Formula	Space group	Functional	N(E) within ~0.2 eV of EF [states/eV per atom]	Electron spin polarization in an energy window around EF [%]	Maximum site-projected spin moment [μB]
CoAu2Sr2O2Se2	I4/mmm, No. 139	r2SCAN-L	0.227	-68.42	2.112